Crystal; Space group; Theory; Density of states within about 0.2 eV of the Fermi energy [states/eV per atom]
trigonal Y3Te2Se; P-3m1; DFT (LDA); 0.581